Simulation summary

With r2SCAN, we obtain for B hopping between interstitial positions in AuAl₂ in Fm3̄m (stable configuration: substitutional B on the Au sublattice plus the ejected Au atom) (remark: not checked against measurements; the lowest interstitial has a host atom off its site, which may take a high barrier to reach; the barrier differs much at the rougher settings that chose the path) a migration energy for three-dimensional diffusion excluding zero-point energy of 0.59 eV and a 3D migration energy barrier Em with zero-point correction of 0.57 eV. With r²SCAN+rVV10//rev-vdW-DF2, we obtain for CH₃* on Al/Co-terminated CoAl(110) with Co* preadsorbed at 17.6 nm⁻² (0.91 nm² of surface per periodic cell) (remark: the same calculation in rev-vdW-DF2 missed its lab check on clean surfaces; the energy of spin polarization is rev-vdW-DF2's; the slab's lower magnetic state isn't used) a ΔE_ads (negative for stable adsorption) of -2.62 eV.